Simulation summary

Calculations on an O atom (bonded to 3 Ga; 2.87 Å from the defect) at an O vacancy (charge +2; the missing O was bonded to 1 In, 1 Ga and 1 Zn; nearest metals Zn at 2.4 Å, In at 2.5 Å, Ga at 2.7 Å, Zn at 3.0 Å and In at 3.2 Å) in low-density amorphous InGaZnO<sub>4</sub> (5.53 g/cm³) with r2SCAN (remark: such values missed their lab check; a learned potential made the glass) yield a ¹⁷O QCC (C_Q) of -4.03 MHz and an EFG asymmetry parameter η of 0.77.
Calculations on an O atom (bonded to 2 In, 1 Ga and 1 Zn at 1.86 to 2.30 Å) in amorphous In-Ga-Zn oxide (In:Ga:Zn = 3:1:2) (defect-free, quenched sample 7) with r2SCAN with semicore states (remark: such values missed their lab check; a learned potential made the glass) yield a ¹⁷O QCC (C_Q) of 2.80 MHz.